According to r2SCAN+D4, CO2 (space group Pbcn) (under an applied pressure of 2 GPa) has a calculated minimum vertical band gap of 7.422 eV.
According to HSE06+D3, C10H8N2 (space group P21/c) (+2% uniaxial strain along [001]) has a calculated minimum vertical band gap of 4.218 eV.